Computed values

r2SCAN predicts that Cl-segregated Cu(111)/W(110) coincidence interface (1.11 nm² of interface per solute atom, supercell with 10:8 surface cells, rotation angle 5.3°, in-plane strains in W of -0.3% and -2.3%) (remark: this method missed its lab check; an idealized interface, with no sites tried inside the W; the conductor would break within itself first) has a Rice-Wang change in the work of separation per solute atom (negative if embrittling) (solute on the Cu fracture surface) of -3.63 eV and a change in the work of separation per area (solute on the Cu fracture surface) of -0.53 J/m².
r2SCAN gives tungsten at the coincidence-lattice interface of copper (111) with the titanium-terminated (111) face of TiN (one solute per 0.66 nm² of interface, lattice-matched at 4:3 surface cells with a 30° twist, mismatch strain of -2.4% and -2.4% taken up by TiN) (remark: this method missed its lab check; an idealized interface, with no sites tried inside the TiN; the conductor would break within itself first) a Rice-Wang change in the work of separation per solute atom (negative if embrittling) (solute on the Cu fracture surface) of 0.98 eV and a change in the work of separation per area (solute on the Cu fracture surface) of 0.24 J/m².
RPBE gives Ir at the Σ3 (111)[1-10] symmetric tilt grain boundary in bcc Mo (one solute atom per 0.69 nm²) (remark: only its sign in r2SCAN was checked against measurements) a Rice-Wang change in the work of separation per solute atom (negative if embrittling) (solute at its most stable site on either fracture surface) of 0.42 eV.
r2SCAN predicts that palladium segregated at the Cu(111)∥Al-terminated wz-AlN(0001) coincidence interface (one solute per 0.72 nm² of interface, lattice-matched at 13:9 surface cells with a 13.9° twist, mismatch strain of -2.2% and -2.2% taken up by AlN) (remark: this method missed its lab check; an idealized interface, with no sites tried inside the AlN; the conductor would break within itself first; includes a transfer of charge that parted faces wouldn't have) has a Rice-Wang change in the work of separation per solute atom (negative if embrittling) (solute on the AlN fracture surface) of -0.56 eV and a change in the work of separation per area (solute on the AlN fracture surface) of -0.12 J/m².
PBEsol predicts that germanium at the coincidence-lattice interface of rhodium (111) with the nitrogen-terminated (111) face of TiN (one solute per 1.00 nm² of interface, lattice-matched at 16:13 surface cells with a 13.9° twist, mismatch strain of -0.4% and -0.4% taken up by TiN) (remark: the same calculation in r2SCAN missed its lab check; an idealized interface, with no sites tried inside the TiN) has a Rice-Wang change in the work of separation per solute atom (negative if embrittling) (solute on the TiN fracture surface) of -0.85 eV.
r2SCAN gives Al at the Σ7 symmetric tilt GB with (321) boundary plane and [-111] rotation axis in fcc Ir (one impurity atom per 0.83 nm²) (remark: only its sign was checked against measurements) a Rice-Wang change in the work of separation per solute atom (negative if embrittling) (solute at its most stable site on either fracture surface) of -0.93 eV and a change in the work of separation per area (solute at its most stable site on either fracture surface) of -0.18 J/m².
RPBE+D4 gives interfacial P in the Cu(111)/two-layer graphene coincidence supercell (0.66 nm² per solute atom, 12:13 coincidence of surface unit cells, 16.1° in-plane rotation, strain in graphene of -1.5% and -1.5%) (remark: the same calculation in r2SCAN missed its lab check; an idealized interface, with no sites tried inside the graphene) a Rice-Wang change in the work of separation per solute atom (negative if embrittling) (solute on the Cu fracture surface) of -0.05 eV.
RPBE predicts that an Si-site C substitution at the coincidence interface joining tetragonal MoSi2(110) to O-terminated α-quartz-type SiO2(0001) (one solute per 1.59 nm² of interface, lattice-matched at 9:7 surface cells with a 19° twist, mismatch strain of 4.4% and 4% taken up by SiO2) (remark: the same calculation in r2SCAN missed its lab check; an idealized interface, with no sites tried inside the SiO2; the partner has distorted; the conductor would break within itself first; the fracture surfaces are metastable; the bare oxygen-rich face may have a lower form) has a Rice-Wang change in the work of separation per solute atom (negative if embrittling) (solute on the MoSi2 fracture surface) of -1.25 eV.